- NH₃* + O* → NH₂* + OH* on γ-TiAl(110) (Al termination): harmonic transition-state theory on optB88-vdW//rev-vdW-DF2 (remark: the same calculation in rev-vdW-DF2 missed its lab check on barriers; the surface itself rearranges) log₁₀(k_−1/s⁻¹), reverse step, per site with θ = 1 for each reacting adsorbate, T = 300 °C 8.6
- Ga vacancy decorated with 2 H near the a-SiO₂/a-InGaZnO₄ heterointerface, 2.6 Å into the amorphous InGaZnO4 from interface 1: HISS (remark: one site in one model; one charge is only metastable; the glass itself may hold the carrier; includes a wider rearrangement of the stack; the same calculation in HSE06 missed its lab check) Fermi level above the amorphous InGaZnO₄ VBM at which charge states +2 and +1 have equal formation energy -0.41 eV
- single Fe adatom on suspended monolayer 1H (trigonal prismatic) MoS₂ with one Mo site occupied by Re: r2SCAN+rVV10 (remark: this method missed its lab check) maximum binding energy over all sites, relative to the free atom (positive = bound) 2.35 eV, transition-state energy for penetration relative to the free atom -0.45 eV, ΔE at the most stable site vs. bulk Fe 2.54 eV, relative energy of the pass-through transition state (zero: Fe atom in its bulk) 4.44 eV, ΔE at the most stable site, relative to an adatom on the defect-free sheet -0.27 eV, transition-state energy of through-layer migration, adatom on the pristine layer as reference 1.63 eV
- ZnCl adsorbed on Rh(111): rev-vdW-DF2 (remark: this method missed its lab check) reaction energy of formation from solid zinc, gaseous HCl and gaseous H₂ -1.68 eV
- Si(001) 2×1 surface, H-terminated away from the reaction site, with one Sn atom immediately beneath the site, reaction Si2H6(g) → SiH3* + SiH3* (dissociative adsorption) at the two atoms of one dimer (bare Si and bare Si), 2.36 nm² cell: r2SCAN+rVV10 ZPE contribution to the surface reaction barrier Ea, referenced to the adsorbed reactant -0.07 eV, zero-point vibrational energy (ZPVE) correction to the TS energy, relative to the separated reactants -0.04 eV, ZPE(adsorbed state before reaction) − ZPE(separated reactants) 0.03 eV, ZPE(product) − ZPE(separated reactants) 0.04 eV
- rutile TiO₂ supercell (16 formula units) containing 1 interstitial H plus 1 La substituting for Ti, lowest arrangement found, stress-free, space group P1, the ideal rutile cell's axes a ≤ b: PBEsol (remark: not checked against measurements; the rutile cell is partly reconstructed; the rutile cell can't hold a distortion that may lower it) unit-cell dimension a 4.602 Å, lattice parameter b 4.681 Å, c lattice parameter 3.006 Å, formula-unit volume 32.37 Å^3, max. cell-angle deviation from 90° 1.2 degrees
- La-substituted wurtzite GaN (8.33% cation-site substitution), (0001) film at -2% biaxial strain, one quasi-random Ga44La4N48 cell: PBEsol (remark: not checked against measurements) open-circuit LA velocity along c, vL^D 7.39 km/s
- zinc-blende SiGe, Rh_Si, an ordered alloy, net spin 1 μB at charge 0 and 0 μB at charge -1: HSE06 (remark: the same atoms are lower as another defect; such values missed their lab check) lattice relaxation energy in charge state 0, starting from the relaxed structure of charge state -1 0.20 eV, Huang–Rhys factor S for relaxation in charge state 0 from the geometry of charge state -1 15, ħΩ (charge 0, 0/-1 configuration coordinate) 13 meV, lattice relaxation energy in charge state -1, starting from the relaxed structure of charge state 0 0.19 eV, Huang–Rhys factor S for relaxation in charge state -1 from the geometry of charge state 0 15, ħΩ (charge -1, 0/-1 configuration coordinate) 13 meV
- alpha-quartz silica [P3₂21], (P_Si–F_O) defect complex, charge -2: r2SCAN Bader charge of one O atom 5.7 Å from the defect center -1.60 e
- dangling bond of N3≡Si• type near the Si₃N₄ interface with both polar faces of GaN, 5.1 Å into the amorphous Si3N4 from interface 2, the N face, (000-1), of GaN against Si3N4, total charge 0, reaction: among the atoms of Si-H + NH3, a step that breaks Si-H, Si-H and N-H and forms Si-H, Si-H and H-N: r2SCAN + harmonic transition-state theory (remark: one path at one site in one model; a more direct path may be much lower; only H's modes are counted, with one too many at the saddle; no tunnelling; not checked against measurements) kf,H/kf,D at 125 °C 1.7, kf,H/kf,D at 400 °C 1.2, kH/kD for the reverse reaction at 125 °C 1.7, kH/kD for the reverse reaction at 400 °C 1.2
- bare MgO(100), reaction Mg* + NbF5(g) → [1 Nb in Mg's place, with 3 F adsorbed]* + MgF2(g) at a top Mg atom (originally bonded to 5 O), 1.41 nm² cell: r2SCAN+rVV10 (remark: not checked against measurements) reaction energy of the conversion 0.21 eV
- bare TiN(100), reaction Ru(tmm)(CO)3 → Ru(tmm)(CO)2* + CO* (Ru(tmm)(CO)3 = tricarbonyl(trimethylenemethane)ruthenium) at a full inhibitor layer of acetic acid (bound by AcOH → C2H3O2* + ½ H2; 5.6 per nm²), 1.78 nm² cell, gas at 10 Pa: transition-state theory on optB88-vdW//r2SCAN+rVV10 (remark: not checked against measurements; from a constrained structure, not a true saddle; its electronic state is in doubt; the final products' energy is unknown; with estimated vibrations) log10(r_net / s⁻¹) per site at 150 °C, competing reactions neglected -35.8, log10(r_net / s⁻¹) per site at 250 °C, competing reactions neglected -29.5, log10(r_net / s⁻¹) per site at 350 °C, competing reactions neglected -25.1
- alpha-alumina, (V_O–C_O) defect complex, charge 0, atom: Al with 4 O at 1.80 to 2.15 Å and 1 C at 1.87 Å, 1.9 Å from the defect: r2SCAN ΔSCF (remark: such values missed their lab check, which had only other elements) Al 2p core-level binding energy shift from the defect-free crystal -1.39 eV, initial-state term of ΔEB(Al 2p) (defective minus perfect crystal) -1.12 eV, screening contribution to the Al 2p binding-energy shift with respect to the pristine crystal -0.27 eV
- clean Ru(0001), reaction [C5H14NSi]* + CoCp(CO)2 → C5H5* + [C5H14NSi]Co(CO)2* (CoCp(CO)2 = dicarbonyl(cyclopentadienyl)cobalt) at a full inhibitor layer of (dimethylamino)trimethylsilane (bound by SiMe3(NMe2) → SiC5H14N* + ½ H2; 1.9 per nm²), 1.57 nm² cell: optB88-vdW//r2SCAN+rVV10 (remark: not checked against measurements) E(adsorbed products) − E(separated reactants) 0.45 eV
- CH₂NH* dissociation to CHNH* + H* at the (111) surface of platinum: optB88-vdW//rev-vdW-DF2 (remark: the same calculation in rev-vdW-DF2 missed its lab check) activation energy from the adsorbed reactant 0.74 eV, TS energy vs. gas-phase reactant -0.72 eV
- amorphous Al₂SiO₅ with one added K atom, Fermi level at mid-gap: DD-PBE0 on r2SCAN geometries (remark: not checked against measurements; a learned potential made the glass) thermodynamically stable charge state 1 e
- first transition state in the aqueous cleavage of the Si-N bond of Si(NH2)3-NHSi(OH)3 (a cluster model of silicon nitride) by acid hydrolysis with H3O⁺, 3 further explicit waters, etchant at 1 mol/L, associative path; at this point: Si-O forms: ωB97M-V/SMD//B3LYP-D4 Si-N Wiberg bond order (bond to the leaving group) 0.79, q_IAO(central Si) 1.76 e, IAO partial charge of the leaving nitrogen atom -1.21 e, Si-O WBO (bond being formed) 0.13
- amorphous indium gallium zinc oxide with an atomic ratio of In:Ga:Zn = 2:1:1, Ga atom (bonded to 4 O at 1.80 to 1.93 Å) (the higher in coupling of 2 such), defect-free, quenched sample 5: r2SCAN with semicore states (remark: such values missed their lab check; a learned potential made the glass) C_Q(⁷¹Ga) 24.7 MHz
- the reaction MoOBr* → MoO* + Br* on Mo(110): RPBE//rev-vdW-DF2 (remark: this method puts whole depositions too far uphill) reaction energy at infinite separation of the adsorbed species 0.20 eV
- hydroxylated m-ZrO₂(1̄11) surface (4.5 bridging OH/nm²), reaction [C4H8O]H* + HfCl4 → [C4H8O]HfCl3* + HCl at a full inhibitor layer of butanal (bound by butanal + H* → C4H9O*; 3.0 per nm²), 1.33 nm² cell: r2SCAN+rVV10 (remark: an unconfirmed saddle) qB(reacting H, TS) from Bader charge analysis 0.48 e, qB(reacting O, TS) from Bader charge analysis -1.21 e, qB(reacting Hf, TS) from Bader charge analysis 2.55 e, qB(reacting Cl, TS) from Bader charge analysis -0.52 e
- surface reaction Ta(CH₃O)(NH)(ads) → Ta(CH₃OH)N(ads) on N-terminated ε-TaN(101̄1): r2SCAN+rVV10//rev-vdW-DF2 (remark: this method puts whole depositions too far uphill) reaction energy at infinite separation of the adsorbed species 1.33 eV
- gaseous CoH2F, name: fluorodihydridocobalt: ωB97M-V//ωB97X-D3(BJ) (remark: a ground state's spin is unsure; a species has a lower, rearranged form) spin multiplicity of the ground state 1
- pair of neutral Si and Kr atoms in vacuum, lowest electronic state found, classical scattering by the repulsive part of the potential, by centre-of-mass energy: scalar-relativistic MP2 (remark: not checked against measurements) momentum-transport cross section for collisions at 100 eV 3.93 Å², momentum-transport cross section for collisions at 300 eV 2.16 Å², momentum-transport cross section for collisions at 1000 eV 1.04 Å², momentum-transport cross section for collisions at 3000 eV 0.481 Å²
- Si substituting for Hf at the 180° domain wall on (100) in ferroelectric orthorhombic (Pca2_1) HfO₂, with the tetragonal pattern kept and the polar layers in register, charge 0, defect at (0.5, 0, 0.5) of the non-polar parent's cell, one defect per 51 Å² of wall, wall moving with oxygen staying in its cation tetrahedron: r2SCAN on r2SCAN+rVV10 geometries (remark: not checked against measurements; the wall slides freely from some places; the fixed cell favours places midway through a step; depends on the cell's width; a well on the path isn't counted) overall migration barrier of the domain wall past the defect in the easier direction 1.594 eV, maximum cumulative energy rise as the domain wall passes the defect, harder direction 1.594 eV